Computed values

the Ca2Pd2Cu (100) surface (Immm, orthorhombic) (4.2 Å slab) was studied in r2SCAN meta-GGA, where its E_vac − EF equals 3.27 eV.